* Si, Au_{Si}–B_{Si} complex, net spin 2 μB at charge 0 and 3 μB at charge -1: DD-r²SCAN (remark: the spin is unsure; the pair isn't bound at some charges; such values missed their lab check) emission bandwidth at 0 K for electron capture by a center of charge 0 0.10 eV, emission bandwidth at 0 K for hole capture by a center of charge -1 0.09 eV
* the gas-phase ligand exchange GeH4 + TiCl4 → GeH3Cl + TiHCl3: r²SCAN-D4//ωB97X-D3(BJ) (remark: not checked against measurements) heat of reaction ΔH at 298 K 121.5 kJ mol⁻¹
* the reaction AlH2* → AlH* + H* on Al-terminated NiAl(100): r²SCAN+rVV10//rev-vdW-DF2 (remark: the same calculation in rev-vdW-DF2 missed its lab check) activation energy from the adsorbed reactant 0.37 eV
* complex of one oxygen vacancy and 2 hydrogen atoms near the a-La₂O₃/a-HfO₂ interface, 0.5 Å into the amorphous HfO2 from interface 1: r2SCAN meta-GGA (remark: one site in one model; its depth differs with its charge; not checked against measurements) Eb relative to 2 free H atoms (positive if bound), at fixed charge q = +1 4.82 eV
* baddeleyite-type HfO₂, Zr_{Hf} center: HSE06 hybrid DFT nearest-neighbour Zr–O distance, charge state 0 2.04 Å, Zr displacement from the ideal lattice site, charge state 0 0.01 Å, nearest-neighbour Zr–O distance, charge state -1 2.10 Å, Zr displacement from the ideal lattice site, charge state -1 0.08 Å
* amorphous GaZnO_x (Ga/Zn = 1/2), O atom (neighbours Zn at 1.89 Å (which has 2 O), Zn at 1.92 Å (4 O), Zn at 1.95 Å (4 O); 2.8 Å from the defect) at an O vacancy (charge 0; the missing O was bonded to 4 Zn; nearest metals Zn at 1.4 Å, Zn at 1.4 Å, Zn at 1.7 Å, Zn at 3.1 Å and Zn at 3.4 Å): r²SCAN with half a core hole (remark: such values missed their lab check; a learned potential made the glass) change in oxygen K-edge X-ray absorption onset energy from that of the same atom without the defect -0.61 eV, O K-edge XAS centroid shift vs. the same atom in the defect-free structure -0.31 eV
* PtAl2 in Fm-3m, Si migration by the vacancy mechanism, on Al's site, paired with a vacancy of Al: optB86b-vdW on r²SCAN geometries (remark: not checked against measurements) solute–vacancy binding energy (positive = attractive) 0.11 eV
* GaP, Mg_{Ga}–V_{P} complex, charge -3, spin 1/2, about Cs symmetry, nucleus: Mg with 3 P at 2.59 to 2.64 Å and 3 Ga at 2.80 to 2.95 Å, part of the defect, 2.94 Å from the atom with the most spin: DD-PBE0 on HSE06 geometries (remark: the isotropic part lacks core polarization) ²⁵Mg isotropic hyperfine coupling constant 0.98 MHz, anisotropic ²⁵Mg hyperfine coupling constant b (A∥ = a + 2b) -0.66 MHz